Calculated properties

formula, symmetry, case, theory, remark, result
Heusler NbCo2Al, Fm-3m, at 8 GPa, DFT-PBEsol, doubtful, spin polarisation in the vicinity of the Fermi level 23.97 %
infinite-layer CaCoO2, P4/mmm, at 4 GPa, DFT-r2SCAN, -, spin polarisation in the vicinity of the Fermi level -80.20 %; maximum atom-resolved spin moment 2.003 μB
CsIrF6, R-3m, +1.5% uniaxial strain along [0001], DFT-PBEsol, -, spin polarisation in the vicinity of the Fermi level -100 %; maximum atom-resolved spin moment 1.235 μB; E(ε) − E(0) -0.048 meV atom⁻¹; σ_uniaxial (tensile > 0) 0.372 GPa
Rh3Co4Ni, Pm, -, DFT-PBEsol, -, spin polarisation in the vicinity of the Fermi level -24.74 %; maximum atom-resolved spin moment 1.925 μB
Mn6NiBi2, P-62m, -3% biaxial strain in the (10-10) plane, rev-vdW-DF2, doubtful, spin polarisation in the vicinity of the Fermi level 23.70 %
Mn3Fe3Ga2, Pmmm, -, DFT-r2SCAN, -, spin polarisation in the vicinity of the Fermi level -0.61 %; maximum atom-resolved spin moment 3.013 μB
Hf2MoS6, R-3, at 2 GPa, r2SCAN+D3(BJ), -, spin polarisation in the vicinity of the Fermi level 99.52 %; maximum atom-resolved spin moment 1.610 μB
LaDyCu2Si2, P-3m1, -, DFT-r2SCAN, -, spin polarisation in the vicinity of the Fermi level -79.49 %; maximum atom-resolved spin moment 4.618 μB
TiNbV2Pd12, I4/mmm, -, DFT-r2SCAN, "doubtful: the average over energy may be far from the value at the Fermi level itself, and can even change the other way", spin polarisation in the vicinity of the Fermi level 64.17 %
HoNi3B2, P6/mmm, -, LDA+U, not the ground state, spin polarisation in the vicinity of the Fermi level 8.42 %; maximum atom-resolved spin moment 3.969 μB
Gd2Au2In, P4/mbm, -, DFT-HSE06, doubtful, spin polarisation in the vicinity of the Fermi level -17.54 %
HfVSe2Te2, Cm, -, HSE06+D3(BJ), -, spin polarisation in the vicinity of the Fermi level 34.96 %; maximum atom-resolved spin moment 1.801 μB
LaCuSb2O7Cl, P4/mmm, -, DFT-PBEsol, -, spin polarisation in the vicinity of the Fermi level -21.90 %; maximum atom-resolved spin moment 0.575 μB
CdOsF6, R-3, -, DFT-r2SCAN, -, spin polarisation in the vicinity of the Fermi level -100 %; maximum atom-resolved spin moment 1.642 μB
VIn3O6, R3, spins ferromagnetic, DFT-PBEsol, -, spin polarisation in the vicinity of the Fermi level 93.67 %; maximum atom-resolved spin moment 1.694 μB
CoNi5Cu4, P4/mmm, -, DFT-PBEsol, doubtful, spin polarisation in the vicinity of the Fermi level -32.78 %
Sr3RuO6, C2/m, -, DFT (LDA), doubtful: the smearing may have much effect on the result, spin polarisation in the vicinity of the Fermi level 67.46 %; maximum atom-resolved spin moment 1.039 μB
UFeGa5, I4/mmm, -, DFT-PBEsol, "doubtful: the cells may differ in a second way, such as a distortion that only some of them made, so their differences needn't come from the stated change", spin polarisation in the vicinity of the Fermi level -2.43 %
InCr4NiSe8, F-43m, +1.5% uniaxial strain along [001], DFT-r2SCAN, -, spin polarisation in the vicinity of the Fermi level -60.96 %; maximum atom-resolved spin moment 3.075 μB; σ_uniaxial (tensile > 0) 0.494 GPa
Ru3Co3Ni, I4mm, "-4.5% biaxial strain in the (001) plane, other dimensions held", DFT-PBEsol, "doubtful: the cells may be in different spin or electronic states, so their differences needn't come from the stated change", spin polarisation in the vicinity of the Fermi level 3.72 %; maximum atom-resolved spin moment 0.625 μB
FePdS2, P-6m2, at 16 GPa, BEEF-vdW, doubtful, spin polarisation in the vicinity of the Fermi level -13.22 %; maximum atom-resolved spin moment 1.443 μB
FePb4, P4/mcc, -, DFT (LDA), -, spin polarisation in the vicinity of the Fermi level -20.72 %; maximum atom-resolved spin moment 1.889 μB
FePt6Ni, P4/mmm, "+2% biaxial strain in the (001) plane, other dimensions held", DFT-PBEsol, doubtful, spin polarisation in the vicinity of the Fermi level -25.20 %
Ru3RhCo6, P3m1, +1.5% uniaxial strain along [1-100], HSEsol, -, spin polarisation in the vicinity of the Fermi level -17.71 %; maximum atom-resolved spin moment 2.227 μB
Rh4Fe, R-3m, -, TASK, "doubtful: the run may have ended in a false, metastable or unconverged electronic or spin state", spin polarisation in the vicinity of the Fermi level -13.38 %; maximum atom-resolved spin moment 3.236 μB
Co6N, P-31m, -, DFT-PBEsol, -, spin polarisation in the vicinity of the Fermi level -49.40 %; maximum atom-resolved spin moment 1.339 μB
Co3Ni, P63/mmc, -, SCAN+rVV10, -, spin polarisation in the vicinity of the Fermi level -53.17 %; maximum atom-resolved spin moment 1.858 μB
Y2Co5P2, P4/mmm, -, TM, -, spin polarisation in the vicinity of the Fermi level -7.83 %; maximum atom-resolved spin moment 1.047 μB
Gd2Pd6In, P-3m1, -, DFT-r2SCAN, -, spin polarisation in the vicinity of the Fermi level 6.61 %; polycrystalline shear modulus in the Voigt-Reuss-Hill approximation 23.86 GPa; isotropic Young's modulus in the Voigt–Reuss–Hill (VRH) scheme 67.03 GPa; elastic stiffness coefficient c11 183.4 GPa; elastic stiffness coefficient c12 85.30 GPa; elastic stiffness coefficient c13 96.27 GPa
Ti4CoHg3, P4/mmm, -, DFT-PBEsol, doubtful: two programs disagree under PBEsol, spin polarisation in the vicinity of the Fermi level 8.58 %; maximum atom-resolved spin moment 0.745 μB
V2CoNiSi2, P-4m2, +1% biaxial strain in the (001) plane, revTPSS, doubtful, spin polarisation in the vicinity of the Fermi level 52.87 %
TiNi7, P-6m2, -, AM05, -, spin polarisation in the vicinity of the Fermi level -34.71 %; maximum atom-resolved spin moment 0.259 μB